Computed values

We ran SevenNet-0 (machine-learned potential) on the neutral Sr vacancy in Sr₂RuNbO₆ in I4/m (30-site supercell, all Δμ = 0 relative to the elemental phases) and found that its energy of formation is 4.45 eV.

We ran GGA-PBEsol on the neutral Se vacancy in Ca₄Te₃Se in Pm3̄m (32-site supercell, all Δμ = 0 relative to the elemental phases) and found that its energy of formation is 4.38 eV.

We ran revPBE+D3(BJ) on a neutral Rb-on-Cs antisite in CsRbGa₂S₄ in C2 (32-site supercell, all Δμ = 0 relative to the elemental phases) (remark: doubtful: it includes the strain energy of another functional's geometry) and found that its energy of formation is 0.15 eV.

We ran PET-OMat-S (machine-learned potential) on the neutral Ca vacancy in CaF₂ in Fm3̄m (in the calcium-rich limit, using a cell of 24 atoms) and found that its energy of formation is 13.46 eV.

When neutral H in an interstitial position in GeC in Imm2 (in the germanium-rich limit, using a cell of 30 atoms) is calculated with r2SCAN meta-GGA, the energy of formation is -0.13 eV.

When a neutral Se interstitial in chalcopyrite CuGaSe2 in I-42d (32-atom cell, from the pure elements) is calculated with GGA-PBEsol, the energy of formation is 2.06 eV.

When a neutral O vacancy (3-fold site) in Ag2O3 in Fdd2 (30-atom cell, Ag-rich) is calculated with r2SCAN meta-GGA (remark: doubtful: it includes the strain energy of another functional's geometry), the energy of formation is 1.36 eV.

When the neutral Sn vacancy in SnGe₆C in P3m1 (32-site supercell, all Δμ = 0 relative to the elemental phases) is calculated with GGA-PBEsol, the energy of formation is 3.36 eV.